Computed values

Q: What does DFT-r2SCAN give for O-vacancy defect near the interface of an amorphous Al₂O₃ film on amorphous In₃GaZn₂O₈ (1.4 Å into the amorphous In3GaZn2O8 from interface 2, at a site bonded to 1 Ga + 2 In + 1 Zn) (remark: one site in one model; shallow levels aren't counted; a lower structure may be missing)?
A: The Fermi-level-independent charge state in the band gap of amorphous In₃GaZn₂O₈ is 2 e.